When TiMoSi (P6̄2m) is calculated with PET-OMat-S (machine-learned potential) (remark: without LO-TO splitting), the highest phonon wavenumber at q = 0 (without LO–TO splitting) is 439 1/cm.
When aluminum incorporated on the cadmium sublattice (site 4 of 6) in Cd₆STe₅ (P3m1) (on 1 of 18 sublattice sites) is calculated with r²SCAN+D3(BJ)-ATM (remark: doubtful: it includes the strain energy of another functional's geometry), the substitutional energy is 1.09 eV.
We ran HSE06 on TiCoNiCu (P4mm) and found that its magnetization M is 0.15 μ_B/atom.
We ran r2SCAN on MgY₃Cu₈ (Cm) and found that its lattice parameter a is 8.905 Å, its b-axis length is 5.145 Å and its unit-cell edge length c is 8.957 Å.
We ran r²SCAN+SOC on BaRhCu₂ (R3m) (remark: doubtful: the average over energy may be far from the value at the Fermi level itself, and can even change the other way) and found that its density of states N(E) averaged over approximately E_F ± 0.4 eV is 0.531 states/eV per atom.
When Sn substituting for P (next to 3 Al and 1 Ga) in Ga5Al3N6P2 (Cm) (1 in 4) is calculated with LDA (remark: doubtful: it includes the strain energy of another functional's geometry), the substitutional energy is 4.04 eV.
When Cd substituting for Mg in MgLa2Ir3Ge4 (P-4m2) (1 in 4) is calculated with BEEF-vdW (remark: doubtful: it includes the strain energy of another functional's geometry), the substitutional energy is 0.66 eV.
We ran LDA on Be₃HgS₄ (P4̄3m) and found that its CBM effective mass is 0.20 m0.
We ran HSE06 on a La₂AsTe(110) slab (P4/mmm) (9.4 Å thin film) (remark: doubtful) and found that its density of states N(E) averaged over approximately E_F ± 0.2 eV is 0.252 states/eV per atom.
We ran r²SCAN+rVV10 on tungsten incorporated on the vanadium sublattice in K₃VO₈ (I4̄2m) (on 1 of 4 sublattice sites) and found that its total spin moment per cell is 1 Bohr magnetons and its largest local magnetic moment (spin contribution) is 0.480 Bohr magnetons.
When the (110) surface of Hf2AgCu (P4mm) (14.1 Å film) is calculated with GAM, the theoretical E_gap is 0.00 eV.
We ran HSE06 on chlorine incorporated on the sulfur sublattice in Cu₂Al₂STe₃ (C2) (on 1 of 4 sublattice sites) (remark: doubtful) and found that its total spin moment per cell is 0.500 Bohr magnetons and its largest local magnetic moment (spin contribution) is 0.060 Bohr magnetons.